Simulation summary

1. CsErSnI6 (P312): r²SCAN+rVV10 electron effective mass 1.90 m_0
2. tetragonal EuFrSb (#129): r²SCAN+rVV10 electron effective mass 1.10 m_0
3. monoclinic W<sub>2</sub>BaO<sub>6</sub> (#12): r²SCAN+U electron effective mass 5.40 m_0
4. rhombohedral OsSr<sub>3</sub>LiO<sub>6</sub> (#167): r2SCAN electron effective mass 4.00 m_0
5. type-II clathrate Si (#227): r2SCAN electron effective mass 0.86 m_0; vs experiment: Si (phase not stated): electron mass 0.19 m_e (smallest effective mass)
6. Ac3WO7 (Cmcm): r²SCAN+U electron effective mass 1.30 m_0
7. triclinic C<sub>12</sub>H<sub>7</sub>BrCl<sub>2</sub>O<sub>3</sub>S (#2): r²SCAN+rVV10 electron effective mass 11.00 m_0
8. monoclinic Ga<sub>2</sub>Na<sub>2</sub>O<sub>3</sub> (#12): r2SCAN electron effective mass 0.36 m_0
9. Cd(NO3)(OH) (P21/c): r2SCAN electron effective mass 1.60 m_0
10. C8H20N4P2S2 (P21/c): r²SCAN+rVV10 electron effective mass 6.30 m_0
11. monoclinic PaRb<sub>2</sub>CsS<sub>4</sub> (#12): r²SCAN+rVV10 electron effective mass 7.40 m_0
12. monoclinic Nb<sub>2</sub>RbPSe<sub>10</sub> (#7): r²SCAN+rVV10 electron effective mass 4.00 m_0
13. Ca(VO)2(PO4)2·4H2O (P1): r²SCAN+U electron effective mass 13.00 m_0
14. AgVO2(SeO3) (Pbcm): r2SCAN electron effective mass 1.10 m_0
15. orthorhombic BSF (#38): r²SCAN+rVV10 electron effective mass 0.67 m_0
16. InGaHfCl6 (P312): r²SCAN+rVV10 electron effective mass 2.60 m_0